the gas-phase formation of Y(NH<sub>2</sub>NH)Cl<sub>2</sub> and HCl from YCl<sub>3</sub> and N<sub>2</sub>H<sub>4</sub> by protonolysis was studied in collision-limit rate theory on ωB97M-V//ωB97X-D3(BJ) (remark: this method missed its lab check on rates; no saddle was found, and the real rate may be far lower; the pair may be trapped as a complex), where its log10 of an upper limit on the reaction probability per collision at 100 °C in the high-pressure limit equals -6.9, its log10 of an upper limit on the reaction probability per collision at 200 °C in the high-pressure limit equals -5.6, its log10 of an upper limit on the reaction probability per collision at 300 °C in the high-pressure limit equals -4.7 and its log10 of an upper limit on the reaction probability per collision at 400 °C in the high-pressure limit equals -4.0.
Within HSE06-D3(BJ)//r2SCAN+rVV10, the reaction Zr* + 4 F* + 2 SiBr4(g) → Zr vacancy + ZrF2Br2(g) + 2 SiFBr3(g) at a top Zr atom (originally bonded to 6 F) on amorphous ZrF<sub>4</sub> model (1.39 nm² cell) (remark: r2SCAN+rVV10 missed its lab check on which materials etch; one site of one small amorphous model) is found to have an overall reaction energy, normalised to the number of atoms removed of 2.16 eV.
one Re atom on free-standing pristine monolayer 1T-PtS2 was studied in rev-vdW-DF2 on r2SCAN+rVV10 geometries (remark: the same calculation in r2SCAN+rVV10 missed its lab check; may not be converged), where its E<sub>TS</sub> (through-sheet penetration, free atom = 0) equals -3.66 eV.
A complex of tantalum at the hafnium position and yttrium at the zirconium position in ordered Hf<sub>0.5</sub>Zr<sub>0.5</sub>O<sub>2</sub> [Pc] (polar orthorhombic phase, Hf and Zr in alternate (001) planes, charge +1, spin 1/2, about C1 symmetry, nucleus: O with 2 Hf at 2.11 to 2.16 Å, 1 Y at 2.38 Å and 1 O at 2.39 Å, with the most spin) was studied in DFT-HSE06 (remark: a lower, rearranged state exists), where its ¹⁷O A-tensor eigenvalue of smallest magnitude equals 52.6 MHz, its ¹⁷O HFC principal value A<sub>ii</sub> (second largest in magnitude) equals 54.0 MHz, its principal component of A(¹⁷O) with the largest absolute value equals -258 MHz and its core-polarisation term of the isotropic ¹⁷O HFCC equals 88.8 MHz.
Within DD-PBE0 on HSE06 geometries, a complex of phosphorus at the silicon position and the zirconium vacancy in tetragonal ZrSiO<sub>4</sub> [I4<sub>1</sub>/amd] (charge 0, spin 1/2, about C1 symmetry, nucleus: O with 1 Si at 1.61 Å and 2 Zr at 2.15 to 2.28 Å, 2.75 Å from the atom with the most spin) (remark: this charge is never the stable one) is found to have an a<sub>iso</sub>(¹⁷O) of -1.34 MHz, a ¹⁷O anisotropic HFCC A<sub>aniso</sub> (A∥ = A<sub>iso</sub> + 2A_aniso) of -4.00 MHz, a ¹⁷O NQCC of -2.78 MHz and a spin density integrated over the atom's Voronoi cell of 0.020 electrons.
Within LAK on r2SCAN geometries, an O atom (neighbours Ga at 1.79 Å (which has 4 O), In at 2.06 Å (4 O), In at 2.19 Å (6 O); 2.96 Å from the defect) at an O vacancy (charge +1; the missing O was bonded to 1 In and 2 Ga; nearest metals Ga at 2.0 Å, In at 2.0 Å, Ga at 2.5 Å, Ga at 3.0 Å and Ga at 3.4 Å) in amorphous In-Ga-O with In:Ga = 1:2 (remark: not checked against measurements; a learned potential made the glass; this form is never the stable one in HSE06) is found to have a ¹⁷O isotropic hyperfine coupling constant of -63.6 MHz, a ¹⁷O hyperfine tensor eigenvalue closest to zero of -53.8 MHz, an intermediate-magnitude principal component of the oxygen-17 hyperfine interaction of -54.5 MHz and a largest-magnitude ¹⁷O A-tensor principal component of -82.5 MHz.
C2H6 adsorbed on Al-terminated Ni2Al3(10-11) was studied in detailed balance with unit sticking on r2SCAN+rVV10//rev-vdW-DF2 (remark: the same calculation in rev-vdW-DF2 missed its lab check on binding energies), where its log10 of the rate constant for desorption in s⁻¹ at 200 °C equals 11.6, its log10 of the rate constant for desorption in s⁻¹ at 300 °C equals 11.8 and its log10 of the rate constant for desorption in s⁻¹ at 400 °C equals 11.9.
Within DFT-r2SCAN, an excess helium atom in a-WN (in one cell, at the most stable site, with nearby atoms N 2.33, N 2.38, N 2.39, N 2.41, N 2.42, N 2.42, N 2.48, W 2.69, W 2.87, W 2.89, W 2.94, W 2.96, W 3.21, W 3.22 Å away) (remark: a learned potential made the glass) is found to have a He net atomic charge (Bader partitioning) of -0.05 e, a rough estimate of the partial volume of helium of 5.0 Å^3 and a maximum host-atom displacement d<sub>max</sub> (found for nitrogen) of 1.13 Å.
the reactant complex of the gas-phase abstraction Rh(EtCp)(chd) + CH3 → Rh(cyclo[C(CHCH3)CHCHCHCH])(chd) + CH4 (doublet; chd: 1,3-cyclohexadiene) was studied in ωB97M-V//ωB97X-D3(BJ) (remark: not checked against measurements), where its H(298 K) − ΣH(free reactants, 298 K) equals -5.2 kJ mol⁻¹.
An ordered monolayer of the alcohol C8H18O (R-OH → RO* + ½ H2, R = octyl) on clean tantalum (110) surface (3.72 molecules per nm², 2 per cell) was studied in r2SCAN+rVV10 on rev-vdW-DF2 geometries (remark: not checked against measurements), where its monolayer formation energy per molecule from the uncoated substrate and the vapor (negative values favorable) equals -3.01 eV and its work function Φ of the uncoated substrate equals 5.01 eV.
Within rev-vdW-DF2, the reaction Ru(C6H6)(chd)* → Ru(cyclo[CCHCHCHCHCH])(chd)* + H* on Al-terminated RuAl(100) precovered with 6.2 CH3 per nm² (1.61 nm² cell, chd: 1,3-cyclohexadiene) (remark: this method missed its lab check on clean surfaces' barriers; the barrier may be too high, as the path starts above the reactants' lowest state) is found to have an E<sub>TS</sub> − E<sub>IS</sub>, with the adsorbed reactant as initial state of 2.22 eV and a transition-state energy referenced to the vapour-phase reactant of 1.44 eV.
Within DFT-r2SCAN, interstitial La in anatase TiO2 [I41/amd] (in the lowest form on its migration path) (remark: a rival form or path lies close; energies and stresses disagree on it; not checked against measurements) is found to have a trace of the relaxation volume tensor for q = +3, E<sub>F</sub> at the VBM of 39.7 Å^3 and a relaxation volume of the defect with charge +3, electron chemical potential at the CBM of 38.1 Å^3.
Within HSE06 ΔSCF on r2SCAN geometries, an O atom (neighbours Zn at 1.89 Å (which has 4 O), Zn at 1.98 Å (4 O), Zn at 2.04 Å (3 O), Zn at 2.14 Å (4 O); 2.98 Å from the defect) at interstitial H (charge -1; as H on metal; nearest metals Zn at 1.6 Å, Zn at 1.8 Å, Ga at 3.2 Å, Ga at 3.4 Å and Zn at 3.5 Å) in amorphous Ga-Zn oxide (Ga:Zn = 1:2) (remark: not checked against measurements; a learned potential made the glass; usually not the lowest form at this charge; includes a lasting rearrangement of the glass; without the cell's charged background, about 0.2 eV higher per unit of positive charge) is found to have an O 1s binding energy relative to the average for oxygen in the defect-free film of -0.35 eV.
Within HSE06 on r2SCAN geometries, an extra Rb atom in porous organosilicate glass (SiCOH) with two methyl groups to three Si (charge 0, mean over cells' lowest sites) (remark: not checked against measurements; the glass is a bond-switching model; charge or spin leaves the guest in some cells; an electronic state is unsure) is found to have a solution energy relative to an isolated Rb atom of -0.18 eV.
the reaction NiCp(NO)(g) + 22/5 O2(g) → Ni(s) + 4 CO2(g) + CO(g) + 17/10 H2(g) + 1/2 N2(g) + 4/5 H2O(g) was studied in r2SCAN+rVV10//rev-vdW-DF2 (remark: this method missed its lab check, putting depositions too far uphill), where its ZPE-uncorrected reaction energy (electronic energies only) equals -18.89 eV, its thermodynamic driving force as ΔG of reaction at 200 °C, each gas at 1 bar equals -20.68 eV, its thermodynamic driving force as ΔG of reaction at 300 °C, each gas at 1 bar equals -21.01 eV and its thermodynamic driving force as ΔG of reaction at 400 °C, each gas at 1 bar equals -21.34 eV.
Within B3LYP-D4/C-PCM, intermediate 1 in the cleavage of the Si-Si bond of SiH<sub>2</sub>(SiH<sub>3</sub>)-SiH<sub>3</sub>, a cluster model of silicon, by OH⁻ in water (2 further explicit waters, etchant at 1 mol/L, associative path; at this point: adduct) is found to have a r(Si–Si_leaving) of 2.349 Å, a Si–O bond distance (new bond) of 1.899 Å and an angle between the newly formed bond and the leaving-group bond of 95 deg.